Calculated properties

1. Zn/Ti co-substituted wurtzite GaN with cation-site fractions of 25% Zn and 25% Ti, relaxed lattice parameters and positions (zero stress), one Ga24Zn12Ti12N48 SQS, no configurational averaging: hybrid DFT (HSE06) (remark: not checked against measurements) clamped static relative permittivity perpendicular to the c axis 11.65, static dielectric constant along c at fixed strain 13.45
2. wurtzite Al0.75Sc0.25N alloyed with La at 8.33% of the cation sites, (0001) film, biaxial strain ε = 0%, one quasi-random cation arrangement in an Al32Sc12La4N48 cell: DFT (r2SCAN) (remark: not checked against measurements) clamped static relative permittivity perpendicular to the c axis 10.85, static dielectric constant along c at fixed strain 14.78
3. B/Y co-substituted wurtzite AlN with cation-site fractions of 8.33% B and 8.33% Y, relaxed lattice parameters and positions (zero stress), one Al40B4Y4N48 SQS, no configurational averaging: DFT (r2SCAN) clamped static relative permittivity perpendicular to the c axis 9.36, static dielectric constant along c at fixed strain 10.71
4. wurtzite AlN alloyed with In at 8.33% of the cation sites, (0001) film, biaxial strain ε = 0%, one quasi-random cation arrangement in an Al44In4N48 cell: DFT (PBEsol) (remark: not checked against measurements) clamped static relative permittivity perpendicular to the c axis 8.59, static dielectric constant along c at fixed strain 10.12